compound & space group & case & theory & remark & result \\
\hline
a-InGaO (In:Ga = 1:1) & - & In atom (bonded to 5 O; to 6 O without the defect; 1.93 Å from the defect) at an O vacancy with one H 2.6 Å away (charge -1; as H on metal; the missing O was bonded to 2 In and 1 Ga; the metals nearest to the vacant site are Ga at 1.6 Å, In at 1.9 Å, In at 2.0 Å, Ga at 3.6 Å and In at 3.7 Å) & HSE06 on r²SCAN geometries & such values missed their lab check, which had only other elements; a learned potential made the glass; metals trap two of the electrons, and in HSE06 such forms are almost never as stable as charge +1 & nuclear quadrupole interaction constant C_Q(¹¹⁵In) -117 MHz \\
gas-phase oxidative addition WCp2 + Cl2 → WCp2Cl2 & - & - & transition-state theory with Eckart tunneling on ωB97M-V//ωB97X-D3(BJ) & this method missed its lab check on rates; needs a change of spin, so may be far slower; overstated, as the saddle lies below the reactants; may be far slower at low pressure; strong spin-orbit coupling is left out & log10 of the high-pressure rate constant k∞ (cm³ molecule⁻¹ s⁻¹) on the triplet potential energy surface at T = 100 °C -11.3; log10 of the high-pressure rate constant k∞ (cm³ molecule⁻¹ s⁻¹) on the triplet potential energy surface at T = 200 °C -11.5; log10 of the high-pressure rate constant k∞ (cm³ molecule⁻¹ s⁻¹) on the triplet potential energy surface at T = 300 °C -11.7; log10 of the high-pressure rate constant k∞ (cm³ molecule⁻¹ s⁻¹) on the triplet potential energy surface at T = 400 °C -11.8 \\
bare GaAs(110) & - & surface Ga atom (bonded to 3 As, and to Cl of the adsorbate; 0.2 Å below the adsorbate-free surface's top heavy atom) beside reacted SiHCl3 (split into Cl2HSi (on As) and Cl (on Ga)), coverage 0.74 per nm² & r²SCAN on r²SCAN+rVV10 geometries & other products may be lower & atoms-in-molecules (AIM) charge on Ga in the ground state 0.95 e; QTAIM charge of Ga in the presence of the core hole, including the hole's charge 0.95 e \\
the second intermediate in the aqueous cleavage of the B-O bond of B(OH)F-OSi(OH)3 (a cluster model of borosilicate glass) by H3PO4 & - & 3 further explicit waters, etchant at 1 mol/L, associative path; at this point: adduct & ωB97M-V/SMD//B3LYP-D4 & - & B-O Wiberg bond order (bond to the leaving group) 0.59 \\
decomposition of surface-bound CHCHCCH to surface-bound CHCCHC and hydrogen adatom on Rh(100) & - & - & optB88-vdW//rev-vdW-DF2 & not checked against measurements & reaction energy with each species adsorbed separately 0.21 eV \\
surface reaction SiH4* → SiH3* + H* over CoSi(100) (Co/Si termination) at an iPr-dad coverage of 0.6 per nm² & - & 1.56 nm² cell, iPr-dad: 1,4-diisopropyl-1,4-diazabutadiene & optB88-vdW//rev-vdW-DF2 & not checked against measurements; an adsorbed state may be short-lived & reaction energy with each species adsorbed separately -0.41 eV \\
LiNbO3-type LiO3Ta & - & Ni substitutional on Li & DFT-HSE06 & less sure for a partly filled d or f shell; the host's gap is unsure; this method missed its lab check & charge-state transition level (+1/0) referenced to the VBM 4.88 eV; charge-state transition level (+1/0) under the CBM 0.55 eV; charge-state transition level (0/-1) referenced to the VBM 5.26 eV; charge-state transition level (0/-1) under the CBM 0.16 eV \\
ordered Mg0.125Zn0.875Se & F-43m & Re substitutional on Mg, an ordered alloy & DFT-HSE06 & - & lower limit of the stable charge states 0.00 e \\